DFT results

hafnium niobium titanium carbide HfNbTi3C5 (R3m), neutral Ti antisite on the Nb site (Ti_Nb), 40-atom simulation cell, with respect to the elemental phases by r²SCAN -> E_form -0.67 eV
indium gallium aluminum nitride In4Ga3AlN8 (Cmm2), Si at the In position (Si_In) (site 3 of 3), 1 out of 8 by r²SCAN+D3(BJ) (remark: doubtful: it includes the strain energy of another functional's geometry) -> energy of substitution -1.49 eV